Computed values

| Crystal | Symmetry | System | measured | Functional | Remark | Result |
|---|---|---|---|---|---|---|
| 2H-AlP | - | - | AlP (zincblende, F-43m): band gap = 2.45 eV (298 K, indirect) | r²SCAN | - | calculated band-gap energy 2.3 eV |
| ordered Hf0.75Zr0.25Se2 | P2/m, No. 10 | - | - | PBE+D3(BJ) | - | lattice constant a 6.068 angstrom; b lattice parameter 3.726 angstrom; c 12.88 angstrom; theoretical density 7.175 g/cm3; mean NN distance 2.670 angstrom; cell angle beta (conventional cell) 90.05 degrees |
| NbC | P63/mmc, No. 194 | (11-20) facet, 6.2 Å thin film | - | GGA-PBEsol | - | average DOS within approximately ±0.2 eV of the Fermi level 0.447 states/eV per atom |
| GaAl2BNP3 | Amm2, No. 38 | O(N), on 1 of 4 sublattice sites | - | r²SCAN | doubtful | total magnetic moment per cell 0.259 μ_B; maximum site-projected spin moment 0.052 μ_B |
| ordered Ga0.8Al0.2Sb | Cm, No. 8 | neutral Va(Sb) (site 5 of 5), 30-atom cell, chemical potentials of the pure elements | - | GGA-PBE | doubtful | defect formation energy 3.1 eV |
| L10 CuNi | - | (110) facet, 3.5 Å thin film | - | WC | - | average DOS within approximately ±0.2 eV of the Fermi level 1.772 states/eV per atom; near-EF spin polarization -74.71 %; maximum site-projected spin moment 0.536 μ_B |
| MoTa6 | C2/m, No. 12 | (001) facet, 14.5 Å thin film | - | r²SCAN | - | work function 3.8 eV |
| ordered W0.25Mo0.75O3 | Pm, No. 6 | - | - | rVV10 | - | lattice constant a 3.907 angstrom; b lattice parameter 3.731 angstrom; c 14.15 angstrom; cell angle beta (conventional cell) 90.08 degrees |